[AM05] Pb₄S₂SeTe in R3̄m, #166, (101̄0) facet, 3.7 Å film: IP = 4.24 eV